Compound & Symmetry & Functional & Remark & Result \\
\hline
monoclinic Na2MoO2Se2 & C2/c, No. 15 & DFT-PBEsol & without LO-TO splitting & ω_max(Γ) 885 cm^-1 \\
PtCu2 & P-3m1 & LDA (VWN)+SOC & - & DOS within ~0.2 eV of EF 0.371 states/eV per atom; mean Fermi velocity ⟨vF⟩ 7.649 10⁵ m/s \\
tetragonal HfMo5 & P4/mmm, No. 123 & DFT (LDA) & - & computed bandgap 0.00 eV \\
monoclinic LiAl2S3I & Cm, No. 8 & DFT-r2SCAN & - & static relative permittivity 6.4 \\
rhombohedral ordered Mg0.2Zn0.8Se0.2Te0.8 & R3m, No. 160 & r²SCAN+D4 & doubtful & mean clamped-ion dielectric constant 7.001; directionally averaged long-wavelength refractive index 2.646 \\
rhombohedral TaTe2 & R3m, No. 160 & mBEEF & - & DOS within ~0.2 eV of EF 0.860 states/eV per atom; mean Fermi velocity ⟨vF⟩ 2.783 10⁵ m/s \\
trigonal BaMgPd2Ag2 & P-3m1, No. 164 & AM05 & - & DOS within ~0.2 eV of EF 0.412 states/eV per atom \\
tetragonal TiPd2Cd & P4/mmm, No. 123 & DFT-HSE06 & doubtful: it includes the strain energy of another functional's geometry & E_f -0.65 eV atom⁻¹ \\
monoclinic MgAlSiN3 & P21, No. 4 & DFT-r2SCAN & - & computed lowest direct bandgap 5.053 eV \\
monoclinic TaSn3S5Se3 & Pm, No. 6 & DFT-r2SCAN & - & computed bandgap 0.00 eV \\
rhombohedral NaRhSSe & R3m, No. 160 & DFT-r2SCAN & doubtful: two programs disagree under PBEsol & lattice thermal conductivity in the c direction at 300 K 1.662 W/m-K \\
monoclinic PbGe2F6 & C2/m, No. 12 & DFT (LDA) & - & softest optical mode frequency at q = 0 (negative if unstable) -63.48 cm^-1 \\